SnSi3 (Fmm2), shear strain of +1.8% between the [100] and [001] directions
functional: LDA
remark: doubtful: so small a gap may close between the k-points
calculated band-gap energy: 0.1 eV

MgGeZn4O6 (P3m1)
functional: MACE-MPA-0 (machine-learned potential)
enthalpy of formation: -1.6 eV per atom

antiperovskite La3AlC, (001)-plane biaxial strain: +3%
functional: PBEsol+SOC
mean density of states in a window of roughly ±0.2 eV centred on EF: 0.772 states/eV per atom

rhombohedral FeF3 (R-3c), shear strain of +2.25% between the [11-20] and [1-100] directions
functional: PBEsol
remark: doubtful
mh* (harmonic average over directions): 1.329 m0

ScYLu2O6 (R32), same cell size and shape as AlYLu2O6
functional: PBEsol
average nearest-neighbor distance ⟨dNN⟩: 2.050 Å
average nearest-neighbor distance at the 3-coordinate Sc site: 1.963 Å

GdPt2Ga2 (P4/nmm)
functional: PBE+U
a-axis lattice constant: 4.152 Å
c: 10.99 Å

Hf2Zr3TaN6 (P3m1)
functional: SCAN
mean density of states in a window of roughly ±0.4 eV centred on EF: 0.274 states/eV per atom

NbWTi2O8 (P2/m), +1% biaxial strain in the (010) plane
functional: PBEsol
a-axis lattice constant: 4.799 Å
lattice constant b: 2.866 Å
c: 9.604 Å
calculated density: 6.294 g/cm³
average nearest-neighbor distance ⟨dNN⟩: 1.978 Å
shortest bond length from O to its first coordination sphere: 1.949 Å

LaYAlGaO6 (R3)
functional: PBEsol
calculated band-gap energy: 4.5 eV

hexagonal VB2, (0001)-plane biaxial strain: -1%
functional: MACE-MPA-0 (machine-learned potential)
remark: without LO-TO splitting
highest Γ-point phonon frequency: 925 cm⁻¹

W3MoSe4Te4 (Pmm2), (010)-plane biaxial strain: +1.5%
functional: PBE+D3(BJ)
remark: doubtful
electron effective mass: 0.48 m0

La2CdSnO6 (P4/mmm), same cell size and shape as La2ZnSnO6
functional: PBEsol
remark: doubtful
mean density of states in a window of roughly ±0.2 eV centred on EF: 0.109 states/eV per atom